First-principles data

compound	symmetry	case	experimental value	theory	remark	result
ordered Cd0.5Zn0.5SiP2	I-4	Ga atom occupying a Zn lattice site (Ga_Zn), 1 in 5	-	r2SCAN+D4	-	computed largest spacing between adjacent energy levels near the Fermi level 1.654 eV; computed energy gap between occupied and unoccupied states 0.000 eV
Ag2In3	C2/m	(110) surface, 9.0 Å film	-	TM	-	WF 3.96 eV
LN-type ZnSnO3	-	Cu atom occupying a Sn lattice site (Cu_Sn), 1 in 8	-	HSE	-	computed energy gap between occupied and unoccupied states 0.000 eV; net magnetic moment of the simulation cell (spin only) 1 μ_B; maximum site-projected spin moment 1.084 μ_B
Li2PbGeSe4	I-42m	(100) surface, 3.4 Å film	-	HSE	-	computed minimum direct band gap 2.581 eV
SnHfNb2S8	P2/m	neutral Sn on the Nb site (Sn_Nb) (site 1 of 2), 24-atom cell	-	HSE06+D3(BJ)	-	average DOS within approximately ±0.4 eV of the Fermi level 0.299 states/eV per atom
Sn3Si5C3Ge5	Pm	P atom occupying a Ge lattice site (P_Ge) (site 1 of 5), 1 in 10	-	GGA-PBEsol	-	substitution energy -0.26 eV
ordered W0.5Mo0.5Si	P4mm	-	-	optB86b-vdW	-	average DOS within approximately ±0.2 eV of the Fermi level 0.326 states/eV per atom; average Fermi velocity 4.207 10⁵ m/s
PdV2Te6	C2/m	sheet, 2 layers	-	rVV10	-	cleavage energy Ecl 0.56 J m-2
Co5RhNi5	P1	-	-	r²SCAN	-	mean atomic volume 11.0 Å³/atom
MgGa2	I4/mmm	(110) slab, 6.4 Å film	-	r2SCAN+SOC	-	computed band gap 0.00 eV
Mn2Cr3FeO8	R-3m	neutral Cr vacancy defect (Vac_Cr), 28-atom cell	-	r2SCAN+rVV10	-	computed energy gap between occupied and unoccupied states 0.000 eV
Ta3Mo5C4N4	Cm	B substituting for C (site 3 of 3), 1 in 8	-	r²SCAN	-	lattice parameter a 10.10 Å; b 5.878 Å; c 5.734 Å; mean distance between the dopant and its 6 nearest neighbours 2.230 Å; volume change per atom 0.616 %
Ag2Se	Pnma	(001) slab, 13.8 Å film	bulk Ag2Se (P212121): band gap 0.07 eV (approximate)	LDA	doubtful: the gap is so narrow that the bands may be crossed or inverted	computed minimum direct band gap 0.065 eV
KPrO2	R-3m	-	-	HSE	-	average DOS within approximately ±0.2 eV of the Fermi level 0.466 states/eV per atom; DOS spin polarization near EF 100 %; maximum site-projected spin moment 1.906 μ_B
Ca3Pd4Sn2	C2/m	-	-	SevenNet-l3i5 (machine-learned potential)	-	mean atomic volume 23.1 Å³/atom
SrMg9Ag2	P6/mmm	Pb atom occupying an Ag lattice site (Pb_Ag), 1 in 12	-	GGA-PBEsol	-	average DOS within approximately ±0.4 eV of the Fermi level 0.394 states/eV per atom
SrPt2ZnGe	I-4m2	(100) surface, 8.7 Å film	-	GGA-PBEsol	-	WF 3.83 eV
Rb2CaBr4	C2/m	(110) slab, 8.2 Å film	-	HSE	-	valence band maximum below the vacuum level 7.18 eV
MoPt6Pd	P4/mmm	Au atom occupying a Pt lattice site (Au_Pt) (next to 4 Pd and 8 Pt), 1 in 24	-	r2SCAN+rVV10	-	substitution energy 0.35 eV
MgCu2SiS4	I-42m	(100) surface, 8.1 Å film	bulk MgCu2SiS4 (orthorhombic, Pmn21): band gap 3.2 eV	HSE	-	computed band gap 1.84 eV
TaNb11	P2/m	-	-	r²SCAN	-	average DOS within approximately ±0.4 eV of the Fermi level 1.366 states/eV per atom
Fe3Co4Pt2Ni	P4mm	neutral Pt on the Fe site (Pt_Fe) (site 2 of 3), 40-atom cell, from the pure elements	-	GGA-PBEsol	-	ΔEf 0.13 eV
AgCu2I4	I-4	neutral Ag on the Cu site (Ag_Cu) (site 1 of 2), 35-atom cell, from the pure elements	-	HSE	doubtful: it includes the strain energy of another functional's geometry	ΔEf 0.15 eV
TaW2	I4/mmm	neutral Ta on the W site (Ta_W), 27-atom cell	-	OFR2	-	average DOS within approximately ±0.4 eV of the Fermi level 0.521 states/eV per atom